DFT results

At the PBEsol+D3(BJ) level, a neutral Al vacancy (site 1 of 2) in In2AlN3 (space group R3) (24-atom cell) shows a net spin magnetic moment per cell of 3 μ_B and a maximum spin magnetic moment on a single atom of 0.678 μ_B.
At the WC level, Br substituting for F in LiSrCuF6 (space group P312) (1 in 18) shows a net spin magnetic moment per cell of 6 μ_B and a maximum spin magnetic moment on a single atom of 1.109 μ_B.